DFT results

[Ce(OH)(H₂O)₇]²⁺(aq), dodecahedral, doublet | B3LYP-D4/C-PCM with no outer waters | bond length from Ce to hydroxide 2.184 Å | shortest bond length from Ce to water 2.591 Å | longest bond length from Ce to water 2.712 Å